DFT results

r²SCAN+rVV10 gives NbSTe (space group P6̄m2, hexagonal) a total density of states (TDOS) at EF of 1.216 states/eV per atom. DFT-LDA predicts that α-W has a total density of states (TDOS) at EF of 0.435 states/eV per atom, an avg. Fermi velocity vF of 8.576 10⁵ m/s, a G_Hill of 157.4 GPa, an E_Hill of 409.9 GPa, a c11 of 580.2 GPa and a c12 of 227.7 GPa. When it is measured, the shear modulus is 160.6 GPa (bcc), the Young's modulus is 411 GPa (bcc), the C11 is 523.27 GPa (bcc, single crystal, 300 K) and the C12 is 198 GPa (cubic, single crystal, 293 K). DFT (PBEsol) gives ScAs (space group Fm3̄m, cubic) (keeping the ScP lattice) a total density of states (TDOS) at EF of 0.131 states/eV per atom, a G_Hill of 66.33 GPa, an E_Hill of 170.3 GPa, a c11 of 310.9 GPa, a c12 of 41.65 GPa and a c44 of 39.53 GPa. DFT (PBE) gives AuAgHg₂ (space group Pmm2, orthorhombic) (-2.25% biaxial strain parallel to (001), zero out-of-plane strain) a total density of states (TDOS) at EF of 0.315 states/eV per atom. DFT (r2SCAN) predicts that CuO (space group Fm-3m) (at 12 GPa) has a total density of states (TDOS) at EF of 0.677 states/eV per atom and an avg. Fermi velocity vF of 4.920 10⁵ m/s. DFT-LDA predicts that Mn₂GaAlGe₂ (space group P4mm, tetragonal) (-1.6% (110) biaxial strain) has a total density of states (TDOS) at EF of 0.839 states/eV per atom, a spin polarization near EF of -71.78 % and a largest atomic spin magnetic moment of 1.521 μB. RPBE predicts that In₂CS (space group R3̄m, rhombohedral) has a total density of states (TDOS) at EF of 0.232 states/eV per atom and an avg. Fermi velocity vF of 5.999 10⁵ m/s. DFT (PBEsol) gives BaSrNb₂O₆ (space group P4/mmm, tetragonal) (-0.75% (001) biaxial strain) a total density of states (TDOS) at EF of 0.254 states/eV per atom and a mean in-plane stress σ∥ (positive = tensile) of -2.936 GPa. DFT (PBE) predicts that Cu₂FeSn (space group Amm2, orthorhombic) (under 6 GPa pressure) has a total density of states (TDOS) at EF of 0.588 states/eV per atom, a spin polarization near EF of -33.97 % and a largest atomic spin magnetic moment of 2.196 μB. DFT (PBE) gives VNiCu (space group Imm2) a total density of states (TDOS) at EF of 0.711 states/eV per atom and an avg. Fermi velocity vF of 3.429 10⁵ m/s. r²SCAN+D3(BJ) predicts that TlInNP (space group R3m, rhombohedral) (under 3 GPa pressure) has a total density of states (TDOS) at EF of 0.165 states/eV per atom. DFT (r2SCAN) predicts that dhcp Au has a total density of states (TDOS) at EF of 0.276 states/eV per atom. PW91 predicts that Co₄FePt₃ (space group I4/mmm, tetragonal) (remark: doubtful) has a total density of states (TDOS) at EF of 1.142 states/eV per atom and a spin polarization near EF of -71.74 %. DFT-LDA predicts that HfV (space group R3̄m, rhombohedral) has a total density of states (TDOS) at EF of 1.904 states/eV per atom and an avg. Fermi velocity vF of 3.541 10⁵ m/s. GFN1-xTB (tight binding) predicts that SiGe (space group P63/mmc) has a total density of states (TDOS) at EF of 0.498 states/eV per atom, an avg. Fermi velocity vF of 6.114 10⁵ m/s, a G_Hill of 35.72 GPa, an E_Hill of 96.20 GPa and a relative total energy (Pmma phase taken as zero) of 386.5 meV per atom. DFT (PBE) gives Mn₆AuGaC₂ (space group P4/mmm, tetragonal) (remark: doubtful) a total density of states (TDOS) at EF of 0.623 states/eV per atom and a spin polarization near EF of -55.05 %. DFT (r2SCAN) predicts that rock-salt HfN (space group Fm-3m) has a total density of states (TDOS) at EF of 0.300 states/eV per atom and an avg. Fermi velocity vF of 11.15 10⁵ m/s. PBEsol+SOC gives SnSi₂ (space group P6/mmm, hexagonal) a total density of states (TDOS) at EF of 0.601 states/eV per atom. rev-vdW-DF2 predicts that Pb6PAs3 (space group R-3m) (remark: doubtful: the k-mesh, or the interpolation on it, may be too coarse) has a total density of states (TDOS) at EF of 0.179 states/eV per atom. WC predicts that WTiCN (space group P3̄m1, trigonal) (-0.75% (0001) biaxial strain) has a total density of states (TDOS) at EF of 0.707 states/eV per atom. DFT (PBE) gives HfCoPtSi₂ (space group I4̄m2, tetragonal) a total density of states (TDOS) at EF of 0.537 states/eV per atom. DFT (r2SCAN) predicts that CsSrGa₄H₄ (space group P2/m, monoclinic) has a total density of states (TDOS) at EF of 0.132 states/eV per atom. DFT (PBEsol) predicts that TiGe₂ (space group Immm, orthorhombic) has a total density of states (TDOS) at EF of 0.570 states/eV per atom and an avg. Fermi velocity vF of 5.852 10⁵ m/s. DFT (r2SCAN) predicts that a sheet of TlP has a total density of states (TDOS) at EF of 0.444 states/eV per atom. DFT (PBE) predicts that Pb₂TiRuO₆ (space group I4/m, tetragonal) has a total density of states (TDOS) at EF of 0.262 states/eV per atom, a spin polarization near EF of -99.59 % and a largest atomic spin magnetic moment of 1.355 μB. DFT (PBE) predicts that Pb₂TiNbO₆ (space group P4/mmm, tetragonal) has a total density of states (TDOS) at EF of 0.255 states/eV per atom and a spin polarization near EF of 3.90 %. DFT (PBE) predicts that SnGe (space group F-43m) has a total density of states (TDOS) at EF of 0.051 states/eV per atom and a relative total energy (R3̄m phase taken as zero) of -76.92 meV per atom. DFT (PBE) predicts that TaCrC₂ (space group R3̄m, rhombohedral) has a total density of states (TDOS) at EF of 0.441 states/eV per atom, an avg. Fermi velocity vF of 4.506 10⁵ m/s, a spin polarization near EF of 22.33 % and a largest atomic spin magnetic moment of 1.837 μB. RPBE gives HfSnS2Se2 (space group P2/m) (-0.5% biaxial strain in the (100) plane) a total density of states (TDOS) at EF of 0.128 states/eV per atom. rev-vdW-DF2 gives Pb2MgH6 (space group I4/mmm) (remark: doubtful: it relaxed to a cell whose proportions differ from the given one's by over 8%) a total density of states (TDOS) at EF of 0.099 states/eV per atom. revTPSS predicts that Rb2HgBiF6 (space group Fm-3m) has a total density of states (TDOS) at EF of 0.330 states/eV per atom. DFT (r2SCAN) predicts that Ca₂TiMoO₆ (space group P4/mmm, tetragonal) (keeping the Ca₂TiMnO₆ lattice) has a total density of states (TDOS) at EF of 0.229 states/eV per atom.